DFT results

Calculations on Zn2SnO4 (P4122) with Ce on 6.25% of the Sn sites (7.7×10²⁰ cm⁻³) (periodic array of neutral dopants, at the undoped r2SCAN lattice, no spin-orbit coupling) with LAK on r2SCAN geometries (remark: not checked against measurements) yield a calculated mean energy of the Ce f level in the gap (above the valence band edge) of 2.29 eV, a calculated bottom of the Ce f level in the gap (above the valence band edge) of 2.29 eV, a calculated top of the Ce f level in the gap (above the valence band edge) of 2.29 eV, a filling of the Ce f level in the gap of 0.0 % and a share on Ce of the Ce f level in the gap of 100 %.